DFT results

[r2SCAN, of the electrons alone, at long wavelengths] Ag2CdGeS4 (space group Pmn21): index of refraction = 2.509, birefringence δ = 0.091
[r2SCAN, of the electrons alone, at long wavelengths] Na3Sc(BO3)2 (space group #2): index of refraction = 1.685, birefringence δ = 0.134
[r2SCAN, of the electrons alone] AlBS3 (space group #9): index of refraction = 2.322, birefringence δ = 0.070
[r2SCAN, of the electrons alone, at long wavelengths] RbNaMg2F6 (space group #146): index of refraction = 1.419, birefringence δ = 0.001
[r2SCAN, of the electrons alone, at long wavelengths] Cs2LuF5 (space group #119): index of refraction = 1.456, birefringence δ = 0.004
[r2SCAN, of the electrons alone] MgBe4S5 (space group #5): index of refraction = 2.171, birefringence δ = 0.009
[r2SCAN, of the electrons alone, at long wavelengths] NaLiV2O6 (space group #15): index of refraction = 1.857, birefringence δ = 0.190
[r2SCAN, of the electrons alone, at long wavelengths] GeB2O5 (space group P3221): index of refraction = 1.604, birefringence δ = 0.003
[r2SCAN, of the electrons alone, at long wavelengths] BaBO2(OH) (space group #14): index of refraction = 1.726, birefringence δ = 0.132
[r2SCAN, of the electrons alone, at long wavelengths] Sm2Bi2Si3O12 (space group #199): index of refraction = 1.904, birefringence δ = 0.000
[r2SCAN, of the electrons alone, at long wavelengths] olivine-type sodium lutetium germanate: index of refraction = 1.768, birefringence δ = 0.042
[r2SCAN, of the electrons alone, at long wavelengths] Rb2UTiO6 (space group #99): index of refraction = 2.213, birefringence δ = 0.078
[r2SCAN, of the electrons alone, at long wavelengths] CaSO4 (space group I41/amd): index of refraction = 1.623, birefringence δ = 0.080 [experiment: CaSO4 (anhydrite, Cmcm): refractive index = 1.575 (at 589 nm, single value), size of the birefringence = 0.044 (at 589 nm, gamma minus alpha)]
[r2SCAN, of the electrons alone, at long wavelengths] YTiO3F (space group #12): index of refraction = 1.944, birefringence δ = 0.200
[r2SCAN, of the electrons alone, at long wavelengths] RbY(TeO3)2 (space group #62): index of refraction = 1.822, birefringence δ = 0.086
[r2SCAN, of the electrons alone, at long wavelengths] KRa2LaO4 (space group #65): index of refraction = 1.927, birefringence δ = 0.051